First-principles data

According to PBEsol, a single Cl adatom on Pd(111) has a distance to the nearest Pd atom (at the easiest hop's saddle) of 2.34 Å, a height above the clean surface's outermost atom (at the easiest hop's saddle) of 1.88 Å, a Bader charge (at the easiest hop's saddle) of -0.34 e and a magnitude of its Hirshfeld spin moment (at the easiest hop's saddle) of 0.00 μB.